Simulation summary

| Crystal | Symmetry | System | Theory | Calculated band-gap energy [eV] |
|---|---|---|---|---|
| orthorhombic CoNiSi$_3$V | I2$_1$2$_1$2$_1$ | - | DFT-HSE06 | 0.5 |
| triclinic Al$_4$P$_2$Sb$_3$Sc | P1 | - | DFT-HSE06 | 1.7 |
| trigonal S$_3$Se$_3$TiZr$_2$ | P3m1 | - | DFT (LDA) | 0.0 |
| rhombohedral AsB$_4$P$_2$Sb | R3m | P = 12 GPa | N12-SX | 0.7 |
| cubic GeOSc$_3$ | Pm-3m | using the Sc$_3$SnO cell parameters | DFT-HSE06 | 0.0 |
| monoclinic Al$_2$InN$_5$Sc$_2$ | C2/m | (001) biaxial strain, ε = +2% | DFT-HSE06 | 2.9 |
| monoclinic Au$_4$BaSn$_2$Sr$_3$ | C2 | - | rev-vdW-DF2 | 0.0 |
| Mg2LaNbO6 | R3 | - | B1WC | 5.1 |